formula & system & method & remark & +2/+1 CTL referenced to the VBM of amorphous Al$_2$O$_3$ [eV] \\
\hline
near-interfacial V_O in an amorphous Al$_2$O$_3$/SiO$_2$ bilayer, both layers amorphous & 1.2 Å into the a-Al$_2$O$_3$ from interface 1 & HISS & one site in one model; a metastable level in HSE06; a nearby site is lower; a lower state of another sort isn't counted; includes a wider rearrangement of the stack; a lower structure may be missing; the same calculation in HSE06 missed its lab check & 4.41 \\